{"compound": "BaCa₂Ti₂O₇", "space_group": "I4/mmm", "method": "r2SCAN meta-GGA", "EFG Vzz (Ba) [×10²¹ V/m²]": 5.88, "EFG asymmetry (Ba)": 0.00, "absolute value of the nuclear quadrupole coupling constant of barium [MHz]": 33.6, "highest NQR transition frequency for Ba [MHz]": 16.8, "EFG Vzz (Ca) [×10²¹ V/m²]": -3.85, "EFG asymmetry (Ca)": 0.00}
{"compound": "CuNi₃S₈", "space_group": "R3̄", "method": "r2SCAN meta-GGA", "EFG Vzz (Cu) [×10²¹ V/m²]": 0.44, "EFG asymmetry (Cu)": 0.76, "absolute value of the nuclear quadrupole coupling constant of copper [MHz]": 2.35, "highest NQR transition frequency for Cu [MHz]": 1.29, "EFG Vzz (Ni) [×10²¹ V/m²]": 1.34, "EFG asymmetry (Ni)": 0.53}